{"compound": "GaAsS4", "space_group": "I-4", "method": "PET-OMAD-S+D3(BJ) (machine-learned potential)", "remark": "doubtful: it relaxed to a cell whose proportions differ from the given one's by over 8%", "G_VRH [GPa]": 20.79, "Young's modulus E in the Hill approximation [GPa]": 50.91, "stiffness matrix element C11 [GPa]": 47.26, "stiffness matrix element C12 [GPa]": 10.23, "stiffness matrix element C13 [GPa]": 30.34, "stiffness matrix element C33 [GPa]": 59.27}
{"compound": "barium strontium calcium oxide BaSrCa2O4", "space_group": "P4/mmm", "method": "SevenNet-0 (machine-learned potential)", "G_VRH [GPa]": 48.99, "Young's modulus E in the Hill approximation [GPa]": 124.1, "maximum zone-centre vibrational frequency of the computational cell [cm-1]": 367.6, "ν_H": 0.267, "longitudinal wave velocity of the polycrystalline aggregate [km s⁻¹]": 5.919, "polycrystalline shear wave velocity [km s⁻¹]": 3.338}
{"compound": "Ta-Rh-Zn compound TaRh3Zn2", "space_group": "P4/mmm", "method": "GGA-PBEsol", "G_VRH [GPa]": 70.02, "Young's modulus E in the Hill approximation [GPa]": 188.8, "stiffness matrix element C11 [GPa]": 254.8, "stiffness matrix element C12 [GPa]": 198.3, "stiffness matrix element C13 [GPa]": 164.9, "stiffness matrix element C33 [GPa]": 300.6}
{"compound": "tantalum sulfide Ta3S2", "space_group": "I4/mmm", "method": "HSE06+D3(BJ)", "G_VRH [GPa]": 107.7, "Young's modulus E in the Hill approximation [GPa]": 274.2, "stiffness matrix element C11 [GPa]": 398.7, "stiffness matrix element C12 [GPa]": 156.2, "stiffness matrix element C13 [GPa]": 94.78, "stiffness matrix element C33 [GPa]": 341.3}
{"compound": "Zn2Sc2Zr", "space_group": "I4/mmm", "method": "SevenNet-l3i5 (machine-learned potential)", "G_VRH [GPa]": 20.85, "Young's modulus E in the Hill approximation [GPa]": 56.71, "stiffness matrix element C11 [GPa]": 90.47, "stiffness matrix element C12 [GPa]": 50.59, "stiffness matrix element C13 [GPa]": 60.93, "stiffness matrix element C33 [GPa]": 82.80}
{"compound": "magnesium lead sulfide MgPb3S4", "space_group": "C2/m", "method": "SevenNet-l3i5 (machine-learned potential)", "G_VRH [GPa]": 26.65, "Young's modulus E in the Hill approximation [GPa]": 68.24, "ν_H": 0.280, "longitudinal wave velocity of the polycrystalline aggregate [km s⁻¹]": 3.679, "polycrystalline shear wave velocity [km s⁻¹]": 2.034, "Debye temperature from elastic constants [K]": 230.9}
{"compound": "magnesium chromium tin oxide MgCr2SnO6", "space_group": "R3", "method": "MACE-MPA-0 (machine-learned potential)", "G_VRH [GPa]": 86.68, "Young's modulus E in the Hill approximation [GPa]": 224.5, "stiffness matrix element C11 [GPa]": 304.7, "stiffness matrix element C12 [GPa]": 138.7, "stiffness matrix element C13 [GPa]": 122.5, "stiffness matrix element C33 [GPa]": 271.9}
{"compound": "Mg-Ni compound Mg5Ni", "space_group": "P4/mmm", "method": "PET-OMat-S (machine-learned potential)", "G_VRH [GPa]": 23.39, "Young's modulus E in the Hill approximation [GPa]": 59.30, "stiffness matrix element C11 [GPa]": 76.13, "stiffness matrix element C12 [GPa]": 21.90, "stiffness matrix element C13 [GPa]": 35.15, "stiffness matrix element C33 [GPa]": 49.45}
{"compound": "CuPd3Ni4", "space_group": "R-3m", "method": "MACE-MPA-0 (machine-learned potential)", "G_VRH [GPa]": 72.96, "Young's modulus E in the Hill approximation [GPa]": 191.7, "stiffness matrix element C11 [GPa]": 283.6, "stiffness matrix element C12 [GPa]": 121.5, "stiffness matrix element C13 [GPa]": 103.9, "stiffness matrix element C33 [GPa]": 317.6}
{"compound": "NbW3CN3", "space_group": "P3m1", "method": "PET-OMat-S (machine-learned potential)", "G_VRH [GPa]": 163.2, "Young's modulus E in the Hill approximation [GPa]": 422.8, "stiffness matrix element C11 [GPa]": 604.2, "stiffness matrix element C12 [GPa]": 196.8, "stiffness matrix element C13 [GPa]": 209.9, "stiffness matrix element C33 [GPa]": 657.3}
{"compound": "Ca-Sr-Ag-Ga compound CaSrAgGa", "space_group": "F-43m", "method": "PET-OMAD-S (machine-learned potential)", "G_VRH [GPa]": 15.11, "Young's modulus E in the Hill approximation [GPa]": 39.60, "stiffness matrix element C11 [GPa]": 44.64, "stiffness matrix element C12 [GPa]": 29.78, "stiffness matrix element C44 [GPa]": 24.22, "ν_H": 0.310}
{"compound": "Sc3SiC", "space_group": "Pm-3m", "method": "MACE-MPA-0 (machine-learned potential)", "G_VRH [GPa]": 81.21, "Young's modulus E in the Hill approximation [GPa]": 194.6, "maximum zone-centre vibrational frequency of the computational cell [cm-1]": 492.0, "ν_H": 0.198, "longitudinal wave velocity of the polycrystalline aggregate [km s⁻¹]": 7.995, "polycrystalline shear wave velocity [km s⁻¹]": 4.906}
{"compound": "Ga2AlAsN2", "space_group": "P3m1", "method": "PET-MAD-S 1.6 (machine-learned potential)", "G_VRH [GPa]": 58.16, "Young's modulus E in the Hill approximation [GPa]": 151.9, "stiffness matrix element C11 [GPa]": 196.8, "stiffness matrix element C12 [GPa]": 84.31, "stiffness matrix element C13 [GPa]": 87.74, "stiffness matrix element C33 [GPa]": 270.6}
{"compound": "tantalum niobium cobalt silicide Ta3NbCo4Si4", "space_group": "P-43m", "method": "SevenNet-0 (machine-learned potential)", "G_VRH [GPa]": 44.94, "Young's modulus E in the Hill approximation [GPa]": 125.9, "maximum zone-centre vibrational frequency of the computational cell [cm-1]": 321.7, "enthalpy of mixing ΔH_mix from the F-43m end members NbCoSi and TaCoSi [meV/atom]": -2.722, "ν_H": 0.400, "longitudinal wave velocity of the polycrystalline aggregate [km s⁻¹]": 5.438}
{"compound": "RbK4CuO2Se", "space_group": "P4/mmm", "method": "MACE-MPA-0 (machine-learned potential)", "G_VRH [GPa]": 10.14, "Young's modulus E in the Hill approximation [GPa]": 26.41, "stiffness matrix element C11 [GPa]": 39.04, "stiffness matrix element C12 [GPa]": 7.38, "stiffness matrix element C13 [GPa]": 13.40, "stiffness matrix element C33 [GPa]": 60.07}
{"compound": "TlGaCl6", "space_group": "R-3", "method": "PET-MAD-S 1.6 (machine-learned potential)", "G_VRH [GPa]": 18.60, "Young's modulus E in the Hill approximation [GPa]": 47.12, "stiffness matrix element C11 [GPa]": 53.80, "stiffness matrix element C12 [GPa]": 17.70, "stiffness matrix element C13 [GPa]": 23.39, "stiffness matrix element C33 [GPa]": 71.27}
{"compound": "Pd-Ga compound PdGa3", "space_group": "Cmcm", "method": "PET-OMat-S (machine-learned potential)", "G_VRH [GPa]": 11.26, "Young's modulus E in the Hill approximation [GPa]": 31.49, "ν_H": 0.398, "longitudinal wave velocity of the polycrystalline aggregate [km s⁻¹]": 3.020, "polycrystalline shear wave velocity [km s⁻¹]": 1.241, "Debye temperature from elastic constants [K]": 159.8}
{"compound": "calcium magnesium silicide Ca7MgSi4", "space_group": "P-43m", "method": "GGA-PBEsol", "G_VRH [GPa]": 24.21, "Young's modulus E in the Hill approximation [GPa]": 60.44, "maximum zone-centre vibrational frequency of the computational cell [cm-1]": 253.9, "enthalpy of mixing ΔH_mix from the Fm-3m end members Mg2Si and Ca2Si [meV/atom]": 11.76, "ν_H": 0.248, "longitudinal wave velocity of the polycrystalline aggregate [km s⁻¹]": 5.991}
{"compound": "Sc-Zn-Ga compound Sc3Zn2Ga", "space_group": "P4/mmm", "method": "SevenNet-0 (machine-learned potential)", "G_VRH [GPa]": 13.05, "Young's modulus E in the Hill approximation [GPa]": 36.97, "stiffness matrix element C11 [GPa]": 83.74, "stiffness matrix element C12 [GPa]": 70.29, "stiffness matrix element C13 [GPa]": 68.01, "stiffness matrix element C33 [GPa]": 82.26}
{"compound": "scandium hafnium carbide ScHfC2", "space_group": "P63/mmc", "method": "MACE-MPA-0 (machine-learned potential)", "G_VRH [GPa]": 113.2, "Young's modulus E in the Hill approximation [GPa]": 286.7, "stiffness matrix element C11 [GPa]": 401.0, "stiffness matrix element C12 [GPa]": 125.2, "stiffness matrix element C13 [GPa]": 126.3, "stiffness matrix element C33 [GPa]": 299.8}
{"compound": "AgHg2InTeSe3", "space_group": "Cm", "method": "GGA-PBEsol", "G_VRH [GPa]": 14.13, "Young's modulus E in the Hill approximation [GPa]": 38.70, "maximum zone-centre vibrational frequency of the computational cell [cm-1]": 196.1, "enthalpy of mixing ΔH_mix from the I-42m end members AgHg2InSe4 and AgHg2InTe4 [meV/atom]": 5.655, "ν_H": 0.370, "longitudinal wave velocity of the polycrystalline aggregate [km s⁻¹]": 3.130}
{"compound": "B5N3PAs", "space_group": "Imm2", "method": "PET-OMAD-S (machine-learned potential)", "G_VRH [GPa]": 173.9, "Young's modulus E in the Hill approximation [GPa]": 422.4, "ν_H": 0.214, "empirically predicted hardness H_V [GPa]": 26.27, "longitudinal wave velocity of the polycrystalline aggregate [km s⁻¹]": 10.85, "polycrystalline shear wave velocity [km s⁻¹]": 6.541}
{"compound": "cadmium mercury zinc telluride CdHgZnTe3", "space_group": "Imm2", "method": "PET-OMAD-S (machine-learned potential)", "G_VRH [GPa]": 15.55, "Young's modulus E in the Hill approximation [GPa]": 41.64, "ν_H": 0.339, "longitudinal wave velocity of the polycrystalline aggregate [km s⁻¹]": 3.120, "polycrystalline shear wave velocity [km s⁻¹]": 1.542, "Debye temperature from elastic constants [K]": 162.0}
{"compound": "copper gallium aluminum telluride Cu2GaAlTe4", "space_group": "I-4", "method": "MACE-MPA-0 (machine-learned potential)", "G_VRH [GPa]": 22.76, "Young's modulus E in the Hill approximation [GPa]": 59.10, "stiffness matrix element C11 [GPa]": 67.57, "stiffness matrix element C12 [GPa]": 38.27, "stiffness matrix element C13 [GPa]": 39.74, "stiffness matrix element C33 [GPa]": 69.31}